compound	symmetry	method	hole mass (harmonic mean over directions) [m_e]
Li1 Na1 Nb1 S6 Ta1	R3	optB88-vdW	1.058